Calculated properties

| Crystal | Space group | Case | Method | Remark | Result |
|---|---|---|---|---|---|
| rhombohedral PbB<sub>2</sub>SiO<sub>6</sub> | R-3 | Sb at the Pb position (Sb<sub>Pb</sub>), 1 out of 4 | PBE | - | unit-cell parameter a 4.716 angstrom; c lattice constant 16.69 angstrom; mean dopant–neighbour distance over the 6 closest atoms 2.579 angstrom; per-atom volume change ΔV/V<sub>0</sub> 0.027 % |
| trigonal Mg<sub>4</sub>Hg<sub>2</sub>Se<sub>3</sub>Te<sub>3</sub> | P3m1 | - | PBEsol | - | unit-cell parameter a 4.427 angstrom; c lattice constant 21.35 angstrom |
| cubic PbCoNb | F-43m | - | PBE | - | formation enthalpy 0.12 eV atom⁻¹ |
| rhombohedral Sn<sub>2</sub>Zn<sub>3</sub>MgO<sub>8</sub> | R-3m | - | PBE | - | formation enthalpy -1.60 eV atom⁻¹ |
| orthorhombic Si<sub>2</sub>CGe | Pmm2 | neutral missing Si atom (V<sub>Si</sub>) (next to 4 Ge), cell size N<sub>atoms</sub> = 32 | PBEsol | - | avg. 1NN radial relaxation around the defect (+ outward, − inward) -0.434 angstrom; largest displacement of a host atom 0.564 angstrom |
| monoclinic ZrHfTi<sub>2</sub>Cr<sub>2</sub>N<sub>6</sub> | C2 | - | PBE | - | mean interatomic distance between zirconium and its 6 nearest neighbouring atoms 2.219 angstrom; mean interatomic distance between hafnium and its 6 nearest neighbouring atoms 2.192 angstrom |
| ZrHf<sub>2</sub>S<sub>4</sub>Te<sub>2</sub> | - | neutral Te antisite on the Hf site (Te<sub>Hf</sub>) in a sheet, relative to the pure elements, supercell of 36 atoms | PBE+rVV10L | doubtful: it includes the strain energy of another functional's geometry | formation energy E<sub>f</sub> 4.28 eV |
| rhombohedral Zr<sub>2</sub>Hf<sub>2</sub>C<sub>3</sub>N | R-3m | neutral N antisite on the C site (N<sub>C</sub>) (next to 3 Hf and 3 Zr), relative to the pure elements, supercell of 32 atoms | PBEsol | - | formation energy E<sub>f</sub> -2.08 eV |